Simulation summary

Calculations on CdAlGaSe2Te2 (C2, #5) with DFT-r2SCAN yield a lowest optical phonon at the zone centre (negative if imaginary) of 53.50 cm⁻¹, a mean electronic relative permittivity of 6.877 and a long-wavelength refractive index (mean over directions) of 2.623.
Calculations on CdPb3Se3Te (R3m) with PET-MAD-S 1.6 (machine-learned potential) yield a lowest optical phonon at the zone centre (negative if imaginary) of 33.73 cm⁻¹.